r2SCAN+rVV10 run on Ti3Ta3Si4 [C2], neutral Ti-on-Ta antisite (6-fold site), 30-atom cell finished: density of states within about 0.4 eV of the Fermi level = 0.368 states/eV per atom